First-principles data

HfCl4 on the AlN(10-10) surface, terminated by F on the outermost Al and H on the outermost N, one per atom, adsorbed without dissociation, 1.08/nm²; r²SCAN+rVV10; shortest bond from adsorbate Hf to surface F: 2.31 Å; shortest donor-H-to-acceptor distance in N-H···Cl hydrogen bonds from the surface: 2.41 Å; largest change in Hf-Cl bond length on adsorption: 0.125 Å
HfCl4 on F-terminated Si(111), all top-layer Si dangling bonds capped by F, adsorbed without dissociation, 0.87/nm²; r²SCAN+rVV10 (remark: an idealized termination; at best metastable, as a reacted form is lower in r2SCAN+rVV10); shortest bond from adsorbate Hf to surface F: 2.96 Å; largest change in Hf-Cl bond length on adsorption: 0.008 Å
HfCl4 on anatase TiO2(101) fluorinated to 5.2 nm⁻² terminal F plus 5.2 nm⁻² bridging F, adsorbed without dissociation, 0.86/nm²; r²SCAN+rVV10; shortest bond from adsorbate Hf to surface F: 2.37 Å; largest change in Hf-Cl bond length on adsorption: 0.030 Å
β-Si3N4(0001) with 6.0 F and 6.0 NH per nm² and adsorbed HfCl4, adsorbed without dissociation, 0.67/nm²; r²SCAN+rVV10; shortest bond from adsorbate Hf to surface F: 2.39 Å; largest change in Hf-Cl bond length on adsorption: 0.051 Å
HfCl4 on the GaN(10-10) surface, terminated by F on the outermost Ga and H on the outermost N, one per atom, adsorbed without dissociation, 1.01/nm²; r²SCAN+rVV10 (remark: at best metastable, as a reacted form is lower in r2SCAN+rVV10); shortest bond from adsorbate Hf to surface F: 2.26 Å; shortest donor-H-to-acceptor distance in N-H···Cl hydrogen bonds from the surface: 2.40 Å; largest change in Hf-Cl bond length on adsorption: 0.138 Å